DFT results

| Formula | Space group | Method | Result |
|---|---|---|---|
| ScPd$_{2}$In$_{4}$ | P4/mmm, tetragonal | r2SCAN meta-GGA | absorptive part of the interband relative permittivity at 0.5 eV 70; absorptive part of the interband relative permittivity at 0.75 eV 34; absorptive part of the interband relative permittivity at 1 eV 25; absorptive part of the interband relative permittivity at 1.25 eV 23; absorptive part of the interband relative permittivity at 1.5 eV 20; absorptive part of the interband relative permittivity at 2 eV 16 |
| MnNbO3F | P21/m | r²SCAN+U | electron effective mass along the b axis 1.1 m_0; effective mass m$_{n}$* for electrons 15° away from [10−1] 46 m_0 |